Calculated properties

Formula & Space group & Case & Theory & Remark & Formation enthalpy [eV] \\
\hline
La2AuAl7 & P4mm & neutral Au vacancy, 40-atom cell, from the pure elements & AM05 & doubtful: it includes the strain energy of another functional's geometry & 2.36 \\
Y₈CGe₃Te₄ & R3̄m, no. 166 & neutral native yttrium interstitial, 32-atom simulation cell, with respect to the elemental phases & r2SCAN meta-GGA & doubtful & 2.49 \\
Sc₂InGaN₄ & R3m, no. 160 & neutral indium-on-gallium antisite, 32-atom simulation cell, with respect to the elemental phases & HSE06 hybrid DFT & doubtful: it includes the strain energy of another functional's geometry & 0.78 \\
TiAgAl₃ & R3m, no. 160 & neutral native aluminum interstitial, 35-atom simulation cell, with respect to the elemental phases & MS-B86bl & doubtful: it includes the strain energy of another functional's geometry & 2.78 \\
InAl₅P₂As₄ & P1, no. 1 & neutral indium-on-aluminum antisite (site 4 of 5), 24-atom simulation cell, with respect to the elemental phases & PET-OMat-S+D3(BJ) (machine-learned potential) & - & 0.62 \\
HfV₆Ga₆ & Immm, no. 71 & neutral missing vanadium atom (site 1 of 2), 26-atom simulation cell, with respect to the elemental phases & SevenNet-0 (machine-learned potential) & - & 0.93 \\
CsFeMo₂O₈ & P3̄, no. 147 & neutral lithium in an interstitial position, 36-atom simulation cell, with respect to the elemental phases & HSE06 hybrid DFT & not the ground state; doubtful: it includes the strain energy of another functional's geometry & -1.62 \\
Tl₂PdBr₄ & P4/mmm, no. 123 & neutral missing thallium atom, 28-atom simulation cell, with respect to the elemental phases & DFT-LDA & doubtful: it includes the strain energy of another functional's geometry & 2.02 \\
RbAgI2 & I-4m2 & neutral Ag interstitial, 36-atom cell, from the pure elements & DFT (PBEsol) & - & 1.95 \\
Pb₃CdSn₂Se₆ & P1, no. 1 & neutral cadmium-on-lead antisite (site 3 of 3), 24-atom simulation cell, with respect to the elemental phases & DFT-LDA & doubtful: it includes the strain energy of another functional's geometry & 0.48 \\
Hf₄ZnInN₂ & P6̄m2, no. 187 & neutral missing hafnium atom (site 2 of 2), 32-atom simulation cell, with respect to the elemental phases & r2SCAN+SOC & doubtful: it includes the strain energy of another functional's geometry & 3.30 \\
Ga₄Al₄Se₇S & P3m1, no. 156 & neutral missing gallium atom (site 4 of 4), 48-atom simulation cell, with respect to the elemental phases & rVV10 & - & 1.69 \\
CdHgZn₆Se₈ & P4̄2m, no. 111 & neutral native selenium interstitial, 32-atom simulation cell, with respect to the elemental phases & PET-OMAD-S (machine-learned potential) & - & 1.84 \\
Ga₄Al₄TeSe₇ & P3m1, no. 156 & neutral missing gallium atom (site 4 of 4), 48-atom simulation cell, with respect to the elemental phases & rVV10 & - & 1.28 \\
MgCdZn₄Te₆ & P1, no. 1 & neutral missing zinc atom (site 4 of 4), 36-atom simulation cell, with respect to the elemental phases & DFT (PBEsol) & - & 2.38 \\
Ca₂MnSnSe₄ & P2/m, no. 10 & neutral missing calcium atom (site 2 of 2), 32-atom simulation cell, with respect to the elemental phases & DFT-LDA & doubtful: it includes the strain energy of another functional's geometry & 4.34 \\